At the r²SCAN level, a Fe-on-B substitution in zinc-blende boron nitride shows a shortest Fe–N separation, defect charge -1 of 1.83 Å, a displacement of Fe from the lattice site in charge state -1 of 0.00 Å, a shortest Fe–N separation, defect charge -2 of 1.84 Å and a displacement of Fe from the lattice site in charge state -2 of 0.02 Å. According to HSE, a Fe interstitial defect in gallium(III) nitride has a shortest Fe–N separation, defect charge +3 of 1.92 Å, a shortest Fe–N separation, defect charge +2 of 1.92 Å and a shortest Fe–N separation, defect charge +1 of 2.08 Å.